ordered W0.5Mo0.5C (No. 25) | PBEsol | V/N: 10.2 Å^3/atom
B2NAs (No. 160) | LDA | ΔEf: -0.17 eV per atom
WGeSi (No. 38), +2% strain along [010], no Poisson relaxation | r2SCAN (remark: doubtful) | density of states within about 0.4 eV of the Fermi energy: 0.146 states/eV per atom
ordered Hf0.25Zr0.75O2 (No. 12) | PBE | volumetric mass density: 6.168 g cm⁻³ | average nearest-neighbour interatomic distance: 2.109 angstrom | lattice constant a: 9.790 angstrom | b-axis length: 6.515 angstrom | c: 4.897 angstrom | lattice parameter β (conventional cell): 90.06 deg
SiGe (R-3m) | PBEsol | Hill shear modulus: 56.65 GPa | Young's modulus E in the Hill approximation: 137.8 GPa | second-order elastic constant C11: 165.3 GPa | second-order elastic constant C12: 44.28 GPa | second-order elastic constant C13: 34.80 GPa
SnGe2SiO8 (No. 44), biaxially strained by -1.5% in the (100) plane | PBE+D3(BJ) | computed E_gap: 2.04 eV
wurtzite AlSb (P63mc), -4.5% biaxial strain in the (0001) plane, other dimensions held | PBEsol | CBM effective mass: 0.27 m_0 [expt.: unstrained AlSb (F-43m): electron mass 0.3 m_e (mean value)]
Sc3AlN (Pm-3m) | MACE-MPA-0 (machine-learned potential) | Hill shear modulus: 79.81 GPa | Young's modulus E in the Hill approximation: 191.0 GPa | second-order elastic constant C11: 190.2 GPa | second-order elastic constant C12: 62.19 GPa | second-order elastic constant C44: 92.51 GPa | Hill-averaged Poisson ratio: 0.196 [expt.: Young's modulus 249 GPa (cubic)]
FeSrNO2 (No. 123) | r2SCAN | net magnetic moment μ: 0.54 μ_B/atom
3C-SiC (F-43m), -0.5% biaxial strain in the (111) plane | HSE06@PBE | computed E_gap: 2.23 eV [expt.: unstrained SiC (3C, F-43m): band gap 2.2 eV (298 K)]
CoPtPdNi (Cmmm), +1.5% uniaxial strain along [001] | WC | net magnetic moment μ: 0.80 μ_B/atom
MoTe2, two-dimensional (2D) nanosheet | LDA | E_vac − E_VBM: 5.15 eV